compound	space group	system	functional	remark	result
Ta2V3W	R-3m	Vac_Ta^×, supercell of 24 atoms	r2SCAN	-	DOS within ~0.4 eV of EF 0.937 states/eV per atom
MnCo3Ga4	P4/mmm	-	r2SCAN	doubtful	DOS within ~0.4 eV of EF 0.426 states/eV per atom; spin polarisation in the vicinity of the Fermi level -7.12 %; largest local magnetic moment (spin contribution) 3.268 Bohr magnetons
Ba4Mg3Ag	P4/mmm	-	HSE06	-	DOS within ~0.4 eV of EF 0.825 states/eV per atom
PdHF6	C2/m	neutral F vacancy (2-fold site), 32-atom cell	r2SCAN-L	-	DOS within ~0.4 eV of EF 0.602 states/eV per atom